With r²SCAN+rVV10, we obtain for Ba2Pa(SH)S4 (Cmc21) a density of states effective mass for electrons of 15 m_0, a 300 K effective density of conduction-band states NC of 1.4e+21 cm⁻³, a gap to the next-higher conduction band of 0.00 eV, an effective hole mass of 2.4 m_0, a hole density-of-states effective mass of 2.3 m_0 and a 300 K effective density of valence-band states NV of 8.6e+19 cm⁻³. With r²SCAN+U, we obtain for AgNiCrF6 (P-31c) a density of states effective mass for electrons of 3.2 m_0, a 300 K effective density of conduction-band states NC of 1.4e+20 cm⁻³, an energy of the next same-spin conduction band above the lowest conduction band of 0.10 eV, an energy of the opposite-spin conduction band minimum above the CBM of 0.43 eV, an effective hole mass of 9.9 m_0 and a hole density-of-states effective mass of 12 m_0. Calculations on GdPuCl6 (C2) with r²SCAN+rVV10 yield a density of states effective mass for electrons of 18 m_0, a 300 K effective density of conduction-band states NC of 2e+21 cm⁻³, an energy of the next same-spin conduction band above the lowest conduction band of 0.04 eV, an energy of the opposite-spin conduction band minimum above the CBM of 1.47 eV, a hole density-of-states effective mass of 21 m_0 and a 300 K effective density of valence-band states NV of 2.4e+21 cm⁻³. Calculations on Rb4PtSi2O7 (P-1) with r2SCAN meta-GGA yield a density of states effective mass for electrons of 5.1 m_0, a 300 K effective density of conduction-band states NC of 2.9e+20 cm⁻³, a gap to the next-higher conduction band of 0.25 eV, an effective hole mass of 12 m_0, a hole density-of-states effective mass of 13 m_0 and a 300 K effective density of valence-band states NV of 1.2e+21 cm⁻³. With r²SCAN+rVV10, we obtain for RbSb3Se5 (Pnma) a density of states effective mass for electrons of 0.74 m_0, a 300 K effective density of conduction-band states NC of 1.6e+19 cm⁻³, a gap to the next-higher conduction band of 0.00 eV, an effective hole mass of 1.4 m_0, a hole density-of-states effective mass of 2.3 m_0 and a 300 K effective density of valence-band states NV of 8.5e+19 cm⁻³. With r2SCAN meta-GGA, we obtain for Na2TaPN4 (I-4) a density of states effective mass for electrons of 1.1 m_0, a 300 K effective density of conduction-band states NC of 2.8e+19 cm⁻³, a gap to the next-higher conduction band of 0.84 eV, an effective hole mass of 2.3 m_0, a hole density-of-states effective mass of 6.5 m_0 and a 300 K effective density of valence-band states NV of 4.2e+20 cm⁻³. Calculations on Ca5SeS4 (C2/m) with r2SCAN meta-GGA yield a density of states effective mass for electrons of 1.1 m_0, a 300 K effective density of conduction-band states NC of 2.8e+19 cm⁻³, a gap to the next-higher conduction band of 1.17 eV, an effective hole mass of 0.80 m_0, a hole density-of-states effective mass of 0.88 m_0 and a 300 K effective density of valence-band states NV of 2.1e+19 cm⁻³. Calculations on CuZn2SeO6 (C2/c) with r2SCAN meta-GGA yield a density of states effective mass for electrons of 0.34 m_0, a 300 K effective density of conduction-band states NC of 4.9e+18 cm⁻³, an energy of the next same-spin conduction band above the lowest conduction band of 0.34 eV, an effective hole mass of 40 m_0, a hole density-of-states effective mass of 17 m_0 and a 300 K effective density of valence-band states NV of 1.8e+21 cm⁻³. With r2SCAN meta-GGA, we obtain for LaNbNi2Sn2 (Pmn21) a density of states effective mass for electrons of 2.1 m_0, a 300 K effective density of conduction-band states NC of 7.4e+19 cm⁻³, a gap to the next-higher conduction band of 0.00 eV, an effective hole mass of 1.1 m_0, a hole density-of-states effective mass of 3.1 m_0 and a 300 K effective density of valence-band states NV of 1.4e+20 cm⁻³. With r²SCAN+rVV10, we obtain for KTlAgBr6 (C2) a density of states effective mass for electrons of 4.9 m_0, a 300 K effective density of conduction-band states NC of 2.7e+20 cm⁻³, an energy of the next same-spin conduction band above the lowest conduction band of 0.92 eV, an effective hole mass of 5.9 m_0, a hole density-of-states effective mass of 6.3 m_0 and a 300 K effective density of valence-band states NV of 3.9e+20 cm⁻³. With r2SCAN meta-GGA, we obtain for Ti3Sb2(PO4)6 (R3) a density of states effective mass for electrons of 22 m_0, a 300 K effective density of conduction-band states NC of 2.6e+21 cm⁻³, a gap to the next-higher conduction band of 0.00 eV, an effective hole mass of 9.9 m_0, a hole density-of-states effective mass of 13 m_0 and a 300 K effective density of valence-band states NV of 1.2e+21 cm⁻³. Calculations on Nd2MoN4 (Fddd) with r2SCAN meta-GGA yield a density of states effective mass for electrons of 0.38 m_0, a 300 K effective density of conduction-band states NC of 5.9e+18 cm⁻³, a gap to the next-higher conduction band of 1.14 eV, an effective hole mass of 1.7 m_0, a hole density-of-states effective mass of 3.0 m_0 and a 300 K effective density of valence-band states NV of 1.3e+20 cm⁻³. Calculations on Li2NiMn2O6 (Cmce) with r²SCAN+U yield a density of states effective mass for electrons of 12 m_0, a 300 K effective density of conduction-band states NC of 1e+21 cm⁻³, an energy of the next same-spin conduction band above the lowest conduction band of 0.23 eV, an effective hole mass of 5.4 m_0, a hole density-of-states effective mass of 7.2 m_0 and a 300 K effective density of valence-band states NV of 4.8e+20 cm⁻³. With r²SCAN+U, we obtain for NaTiO2 (C2/m) a density of states effective mass for electrons of 4.4 m_0, a 300 K effective density of conduction-band states NC of 2.3e+20 cm⁻³, an energy of the next same-spin conduction band above the lowest conduction band of 0.06 eV, an effective hole mass of 8.1 m_0, a hole density-of-states effective mass of 13 m_0 and a 300 K effective density of valence-band states NV of 1.2e+21 cm⁻³. Calculations on C17H17N3O4 (P1) with r²SCAN+rVV10 yield a density of states effective mass for electrons of 7.0 m_0, a 300 K effective density of conduction-band states NC of 4.6e+20 cm⁻³, a gap to the next-higher conduction band of 0.21 eV, an effective hole mass of 2.4 m_0, a hole density-of-states effective mass of 2.3 m_0 and a 300 K effective density of valence-band states NV of 8.8e+19 cm⁻³. With r²SCAN+U, we obtain for Gd3MoO7 (P212121) a density of states effective mass for electrons of 7.5 m_0, a 300 K effective density of conduction-band states NC of 5.2e+20 cm⁻³, an energy of the next same-spin conduction band above the lowest conduction band of 0.00 eV, an effective hole mass of 5.3 m_0, a hole density-of-states effective mass of 7.6 m_0 and a 300 K effective density of valence-band states NV of 5.3e+20 cm⁻³. Calculations on Sr3Te2O9 (P63/mmc) with r2SCAN meta-GGA yield a density of states effective mass for electrons of 0.44 m_0, a 300 K effective density of conduction-band states NC of 7.4e+18 cm⁻³, a gap to the next-higher conduction band of 0.50 eV, an effective hole mass of 1.9 m_0, a hole density-of-states effective mass of 1.9 m_0 and a 300 K effective density of valence-band states NV of 6.4e+19 cm⁻³. With r²SCAN+U, we obtain for Li4CoPtO6 (C2) a density of states effective mass for electrons of 1.5 m_0, a 300 K effective density of conduction-band states NC of 4.6e+19 cm⁻³, an energy of the next same-spin conduction band above the lowest conduction band of 0.26 eV, an energy of the opposite-spin conduction band minimum above the CBM of 0.16 eV, an effective hole mass of 3.0 m_0 and a hole density-of-states effective mass of 2.3 m_0. With r2SCAN meta-GGA, we obtain for Mg3CrTa3N8 (R-3m) a density of states effective mass for electrons of 0.94 m_0, a 300 K effective density of conduction-band states NC of 2.3e+19 cm⁻³, an energy of the next same-spin conduction band above the lowest conduction band of 0.00 eV, an effective hole mass of 1.6 m_0, a hole density-of-states effective mass of 1.6 m_0 and a 300 K effective density of valence-band states NV of 5.2e+19 cm⁻³. With r2SCAN meta-GGA, we obtain for KTlZrF6 (P-31c) a density of states effective mass for electrons of 1.1 m_0, a 300 K effective density of conduction-band states NC of 2.9e+19 cm⁻³, a gap to the next-higher conduction band of 0.86 eV, an effective hole mass of 1.8 m_0, a hole density-of-states effective mass of 1.7 m_0 and a 300 K effective density of valence-band states NV of 5.6e+19 cm⁻³. With r²SCAN+rVV10, we obtain for Ag2OsBr6 (R-3) a density of states effective mass for electrons of 3.8 m_0, a 300 K effective density of conduction-band states NC of 1.8e+20 cm⁻³, an energy of the next same-spin conduction band above the lowest conduction band of 0.02 eV, an effective hole mass of 4.1 m_0, a hole density-of-states effective mass of 5.8 m_0 and a 300 K effective density of valence-band states NV of 3.5e+20 cm⁻³. With r²SCAN+rVV10, we obtain for Tl5I4Cl (I4) a density of states effective mass for electrons of 0.94 m_0, a 300 K effective density of conduction-band states NC of 2.3e+19 cm⁻³, a gap to the next-higher conduction band of 0.52 eV, an effective hole mass of 0.49 m_0, a hole density-of-states effective mass of 1.2 m_0 and a 300 K effective density of valence-band states NV of 3.2e+19 cm⁻³. With r2SCAN meta-GGA, we obtain for Nd2Cu(SO4)2(TeO3)2 (P-1) a density of states effective mass for electrons of 19 m_0, a 300 K effective density of conduction-band states NC of 2.1e+21 cm⁻³, an energy of the next same-spin conduction band above the lowest conduction band of 2.06 eV, a hole density-of-states effective mass of 18 m_0, a 300 K effective density of valence-band states NV of 2e+21 cm⁻³ and an energy offset ΔE to the next same-spin valence band of 0.22 eV. With r²SCAN+U+rVV10, we obtain for RbMnPuCl6 (P-31c) a density of states effective mass for electrons of 12 m_0, a 300 K effective density of conduction-band states NC of 1e+21 cm⁻³, an energy of the next same-spin conduction band above the lowest conduction band of 0.00 eV, an energy of the opposite-spin conduction band minimum above the CBM of 1.67 eV, a hole density-of-states effective mass of 15 m_0 and a 300 K effective density of valence-band states NV of 1.5e+21 cm⁻³. Calculations on Sr2CeMgS5 (Cmc21) with r2SCAN meta-GGA yield a density of states effective mass for electrons of 31 m_0, a 300 K effective density of conduction-band states NC of 4.3e+21 cm⁻³, a gap to the next-higher conduction band of 0.00 eV, an effective hole mass of 1.7 m_0, a hole density-of-states effective mass of 1.8 m_0 and a 300 K effective density of valence-band states NV of 5.8e+19 cm⁻³. Calculations on Cs2SrPbF6 (Fm-3m) with r2SCAN meta-GGA yield a density of states effective mass for electrons of 3.0 m_0, a 300 K effective density of conduction-band states NC of 1.3e+20 cm⁻³, a gap to the next-higher conduction band of 0.36 eV, an effective hole mass of 1.5 m_0, a hole density-of-states effective mass of 3.3 m_0 and a 300 K effective density of valence-band states NV of 1.5e+20 cm⁻³. Calculations on C10H7N5O2 (Cc) with r²SCAN+rVV10 yield a density of states effective mass for electrons of 11 m_0, a 300 K effective density of conduction-band states NC of 8.9e+20 cm⁻³, a gap to the next-higher conduction band of 0.00 eV, an effective hole mass of 6.3 m_0, a hole density-of-states effective mass of 9.0 m_0 and a 300 K effective density of valence-band states NV of 6.8e+20 cm⁻³. With r²SCAN+rVV10, we obtain for Sr3SnS4 (Pmmm) a density of states effective mass for electrons of 1.3 m_0, a 300 K effective density of conduction-band states NC of 3.7e+19 cm⁻³, a gap to the next-higher conduction band of 0.78 eV, an effective hole mass of 0.36 m_0, a hole density-of-states effective mass of 0.51 m_0 and a 300 K effective density of valence-band states NV of 9.2e+18 cm⁻³. With r²SCAN+rVV10, we obtain for rubidium bisulfide (RbSH) (P21/m) a density of states effective mass for electrons of 0.40 m_0, a 300 K effective density of conduction-band states NC of 6.4e+18 cm⁻³, a gap to the next-higher conduction band of 0.39 eV, an effective hole mass of 2.0 m_0, a hole density-of-states effective mass of 2.3 m_0 and a 300 K effective density of valence-band states NV of 8.5e+19 cm⁻³. With r2SCAN meta-GGA, we obtain for BaPdF4 (Fddd) a density of states effective mass for electrons of 8.6 m_0, a 300 K effective density of conduction-band states NC of 6.3e+20 cm⁻³, a gap to the next-higher conduction band of 0.00 eV, an effective hole mass of 14 m_0, a hole density-of-states effective mass of 18 m_0 and a 300 K effective density of valence-band states NV of 1.9e+21 cm⁻³. Calculations on Na3ZrV2S6 (C2/m) with r2SCAN meta-GGA yield a density of states effective mass for electrons of 14 m_0, a 300 K effective density of conduction-band states NC of 1.3e+21 cm⁻³, an energy of the next same-spin conduction band above the lowest conduction band of 0.75 eV, an effective hole mass of 4.1 m_0, a hole density-of-states effective mass of 3.4 m_0 and a 300 K effective density of valence-band states NV of 1.5e+20 cm⁻³. Calculations on Ba9Ca3La4Fe8O30 (P1) with r²SCAN+U yield a density of states effective mass for electrons of 6.0 m_0, a 300 K effective density of conduction-band states NC of 3.7e+20 cm⁻³, an energy of the next same-spin conduction band above the lowest conduction band of 0.01 eV, an energy of the opposite-spin conduction band minimum above the CBM of 0.17 eV, an effective hole mass of 6.9 m_0 and a hole density-of-states effective mass of 2.7 m_0.